r²SCAN+D3(BJ) predicts that neutral interstitial La in Ba<sub>2</sub>La<sub>2</sub>ZnW<sub>2</sub>O<sub>12</sub> (R-3) (simulation box of 38 atoms) has a total spin magnetic moment of the cell of 1 Bohr magnetons and a largest on-site spin moment of 0.235 Bohr magnetons.
GGA-PBEsol predicts that Te substituting for Mg in LiNbO3-type MgTiO3 (R3c) (1 in 8) has a total spin magnetic moment of the cell of 2 Bohr magnetons and a largest on-site spin moment of 0.262 Bohr magnetons.
r²SCAN gives a Cu substitutional on Mn (9-fold site) in Ca<sub>2</sub>Mn<sub>2</sub>O<sub>2</sub>SSe (P1) (site fraction 1/8) a total spin magnetic moment of the cell of 4 Bohr magnetons and a largest on-site spin moment of 3.938 Bohr magnetons.
r²SCAN+D3(BJ) predicts that a P substitutional on S (site 3 of 4) in WSnS<sub>4</sub> (P-3m1) (site fraction 1/24) (remark: doubtful) has a total spin magnetic moment of the cell of 0.360 Bohr magnetons and a largest on-site spin moment of 0.092 Bohr magnetons.
HSE gives a Gd substitutional on Y (14-fold site) in Y<sub>3</sub>CTe (Cmcm) (site fraction 1/18) (remark: doubtful) a total spin magnetic moment of the cell of 10.22 Bohr magnetons.
GAM predicts that a S substitutional on N (site 1 of 2) in CoN<sub>2</sub>O<sub>2</sub>I (Pnma) (site fraction 1/16) has a total spin magnetic moment of the cell of 1.002 Bohr magnetons and a largest on-site spin moment of 0.401 Bohr magnetons.
r²SCAN+rVV10 gives Ni substituting for Al in delafossite CuAlO2 (R-3m) (1 in 7) a total spin magnetic moment of the cell of 1 Bohr magnetons and a largest on-site spin moment of 1.473 Bohr magnetons.
HSE gives a Li substitutional on Sc in wolframite-type scandium orthotantalate (P2/c) (site fraction 1/4) (remark: doubtful: the run may have ended in a false, metastable or unconverged electronic or spin state) a total spin magnetic moment of the cell of 2 Bohr magnetons.
GGA-PBEsol predicts that a Zn substitutional on Si in spinel dimagnesium silicate (site fraction 1/8) has a total spin magnetic moment of the cell of 1.999 Bohr magnetons and a largest on-site spin moment of 0.248 Bohr magnetons.
r²SCAN+rVV10 predicts that a Pb substitutional on Sc (5-fold site) in Sc<sub>2</sub>Zn<sub>2</sub>O<sub>5</sub> (R3m) (site fraction 1/8) (remark: doubtful: the run may have ended in a false, metastable or unconverged electronic or spin state) has a total spin magnetic moment of the cell of 0.125 Bohr magnetons and a largest on-site spin moment of 0.026 Bohr magnetons.
GGA-PBEsol gives Mn substituting for Pt in TiPtSi (Pnma) (1 in 8) (remark: doubtful: the moment doesn't fit the electron count, so bands are partly filled on this k-mesh) a total spin magnetic moment of the cell of 1.441 Bohr magnetons and a largest on-site spin moment of 1.259 Bohr magnetons.
rVV10 gives Ta substituting for W (site 2 of 3) in W3MoSe3Te5 (Cm) (1 in 6) (remark: doubtful) a total spin magnetic moment of the cell of 0.369 Bohr magnetons and a largest on-site spin moment of 0.083 Bohr magnetons.
r²SCAN predicts that a Co substitutional on Al in D0c Pt<sub>3</sub>Al (site fraction 1/8) (remark: doubtful) has a total spin magnetic moment of the cell of 3.409 Bohr magnetons.
HSE gives a Sb substitutional on Se (site 2 of 3) in Ba<sub>6</sub>SSe<sub>5</sub> (C2/m) (site fraction 1/20) a total spin magnetic moment of the cell of 1 Bohr magnetons and a largest on-site spin moment of 0.594 Bohr magnetons.
AM05 predicts that the neutral Cd vacancy (site 2 of 3) in Cd<sub>3</sub>Hg<sub>3</sub>SeTe<sub>5</sub> (P3m1) (simulation box of 36 atoms) (remark: doubtful: the moment doesn't fit the electron count, so bands are partly filled on this k-mesh) has a total spin magnetic moment of the cell of 0.690 Bohr magnetons and a largest on-site spin moment of 0.144 Bohr magnetons.
GGA-PBEsol predicts that the neutral K vacancy in KBC<sub>4</sub>N<sub>4</sub> (I4<sub>1</sub>/a) (simulation box of 40 atoms) has a total spin magnetic moment of the cell of 1 Bohr magnetons and a largest on-site spin moment of 0.030 Bohr magnetons.
GGA-PBEsol predicts that a Br substitutional on S (next to 1 Mg and 3 Y) in Mg<sub>2</sub>Y<sub>3</sub>CrS<sub>8</sub> (R-3m) (site fraction 1/16) has a total spin magnetic moment of the cell of 7 Bohr magnetons and a largest on-site spin moment of 3.150 Bohr magnetons.
OFR2 gives Mo substituting for Si in beta-Y2Si2O7 (C2/m) (1 in 6) a total spin magnetic moment of the cell of 2 Bohr magnetons and a largest on-site spin moment of 1.524 Bohr magnetons.
LDA predicts that a neutral Se vacancy (site 2 of 2) in ZrSSe (Pmn21) (24-atom cell) (remark: doubtful: the moment doesn't fit the electron count, so bands are partly filled on this k-mesh) has a total spin magnetic moment of the cell of 1.494 Bohr magnetons and a largest on-site spin moment of 0.195 Bohr magnetons.
GGA-PBEsol gives a F substitutional on O (2-fold site) in NiZnGeO<sub>4</sub> (Cmcm) (site fraction 1/16) (remark: not the ground state; doubtful: the moment doesn't fit the electron count, so bands are partly filled on this k-mesh) a total spin magnetic moment of the cell of 7.156 Bohr magnetons and a largest on-site spin moment of 1.515 Bohr magnetons.
r²SCAN gives a Zn substitutional on Cu (site 2 of 3) in Ag<sub>3</sub>Cu<sub>3</sub>P<sub>2</sub>S<sub>8</sub> (P1) (site fraction 1/6) a total spin magnetic moment of the cell of 1 Bohr magnetons and a largest on-site spin moment of 0.220 Bohr magnetons.
BEEF-vdW predicts that substitutional W (site 2 of 3) in open-framework elemental silicon (Si24) (site fraction 1/36) has a total spin magnetic moment of the cell of 1.996 Bohr magnetons and a largest on-site spin moment of 1.279 Bohr magnetons.
LAK gives a neutral As vacancy (site 4 of 4) in Al7P3As4 (R3m) (42-atom cell) (remark: doubtful) a total spin magnetic moment of the cell of 0.333 Bohr magnetons and a largest on-site spin moment of 0.022 Bohr magnetons.
GGA-PBEsol predicts that Al substituting for Ge in a sheet of GeO (6.25% Al) has a total spin magnetic moment of the cell of 1 Bohr magnetons and a largest on-site spin moment of 0.087 Bohr magnetons.
GGA-PBEsol predicts that a Cu substitutional on Cd (site 1 of 3) in MgCd<sub>3</sub>Hg<sub>3</sub>S<sub>7</sub> (P1) (site fraction 1/6) (remark: doubtful: the moment doesn't fit the electron count, so bands are partly filled on this k-mesh) has a total spin magnetic moment of the cell of 0.533 Bohr magnetons and a largest on-site spin moment of 0.156 Bohr magnetons.
GGA-PBEsol gives a Gd substitutional on Ti in rhombohedral barium titanium oxide (site fraction 1/7) a total spin magnetic moment of the cell of 6 Bohr magnetons and a largest on-site spin moment of 6.722 Bohr magnetons.
HSE12s predicts that a Rb substitutional on Cs in CsCeCdSe<sub>3</sub> (Cmcm) (site fraction 1/6) has a total spin magnetic moment of the cell of 6 Bohr magnetons and a largest on-site spin moment of 0.994 Bohr magnetons.
PBEsol+D3(BJ) predicts that a Cu substitutional on Cd (site 1 of 2) in BeCd<sub>3</sub>Te<sub>4</sub> (I-42m) (site fraction 1/15) (remark: doubtful) has a total spin magnetic moment of the cell of 0.057 Bohr magnetons and a largest on-site spin moment of 0.014 Bohr magnetons.
mTASK predicts that a Si substitutional on N (6-fold site) in BaHfN<sub>2</sub> (P4/nmm) (site fraction 1/16) has a total spin magnetic moment of the cell of 0.999 Bohr magnetons and a largest on-site spin moment of 0.243 Bohr magnetons.
r²SCAN+rVV10 predicts that a Co substitutional on Ga (4-fold site) in Ga<sub>4</sub>VO<sub>8</sub> (C2/m) (site fraction 1/8) has a total spin magnetic moment of the cell of 4 Bohr magnetons and a largest on-site spin moment of 2.533 Bohr magnetons.
HSE predicts that a Co substitutional on Fe in YFe<sub>2</sub>O<sub>4</sub> (P2/m) (site fraction 1/8) has a total spin magnetic moment of the cell of 1 Bohr magnetons.
LDA gives a Fe substitutional on Pd in CsCl-type PdIn (site fraction 1/16) (remark: doubtful) a total spin magnetic moment of the cell of 1.855 Bohr magnetons.